Calculated properties

crystal; case; functional; Se(center)–C(ligand) distance [angstrom]; Se–N distance [angstrom]; θ_C-Se-N [°]
gaseous SeMe(NHMe)⁺; doublet, cation of: methyl(methylamido)selenium; ωB97X-D3(BJ); 1.924; 1.756; 99